Formula & Symmetry & Case & Method & Remark & Specific surface energy [J/m²] \\
\hline
Al5As2P2Sb (11-20) & R3m, No. 160 & 6.0 Å film & HSE12 & doubtful: it includes the strain energy of another functional's geometry & 0.84 \\
Co4Ge6Ti (100) & I-42m, No. 121 & 9.1 Å film & MACE-MPA-0 (machine-learned potential) & - & 1.60 \\
GeOSe2Sr (100) & P2_12_12_1, No. 19 & 4.6 Å film & SevenNet-l3i5+D3(BJ) (machine-learned potential) & - & 0.44 \\
Ga4Rh (001) & P-42_1c, No. 114 & 6.5 Å film & optB88-vdW & doubtful: it includes the strain energy of another functional's geometry & 0.96 \\
MgCdSTe & R3m & (11-20) surface, 6.5 Å film & N12 & doubtful: it includes the strain energy of another functional's geometry & 0.26 \\
MgZrN2 & Pnma & (001) surface, 11.1 Å film & optB86b-vdW & doubtful: it includes the strain energy of another functional's geometry & 1.66 \\
BaGeIr (100) & P4/nmm, No. 129 & 8.4 Å film & HISS+SOC & doubtful: it includes the strain energy of another functional's geometry & 0.82 \\
AlCaCu2 (10-10) & P6_3/mmc, No. 194 & 7.3 Å film & HSE & doubtful: it includes the strain energy of another functional's geometry & 1.33 \\